Simulation summary

r2SCAN gives TiPd2Bi (P4/mmm) a states at the Fermi level of 0.55 per eV per atom.